r²SCAN gives Ba3In2N4 (Pnna) a static dielectric constant ε0 of 32.8.
r²SCAN gives LiMgN (R-3m) (gap: HSE06, wavelength: 589, thickness: 500) a calculated Kane energy parameter of the lowest vertical band-to-band transition of 0.41 eV.
r2SCAN+rVV10 gives Na2LiAlF6 (Ibca) a wavenumber of the lowest optical phonon at the Γ point of 54 cm^-1 and a max. Gamma-point phonon frequency (incl. LO/TO splitting) of 705 cm^-1.
crystal optics for second-harmonic generation (r2SCAN's bands, shifted to HSE06's gap) predicts that LaGaTeO6 (P312) (wavelength: 1064) has a birefringence at a wavelength of 1064 nm of 0.038 and a shortest wavelength generated by phase-matched frequency doubling of 436 nm.